Calculated properties

compound, space group, case, theory, result
Cd2Be3Se4S, P1, (1 0 0)-oriented surface, r2SCAN+rVV10, surface energy σ 0.51 J/m2
TlBiS2, R-3m, neutral vacant Bi site, r2SCAN meta-GGA, change in total cell magnetization due to one vacancy 0.00 μ_B